1. In4PAs3 (Pmm2), Te substituting for As (site 2 of 2), 16.7% Te: WC calculated E_gap (HOMO-LUMO) 0.000 eV
2. ordered W₀.₅Mo₀.₅S₁.₇₅Te₀.₂₅ (P3m1, #156), Sb at the W position (next to 6 S), 1 in 6: LAK calculated E_gap (HOMO-LUMO) 0.000 eV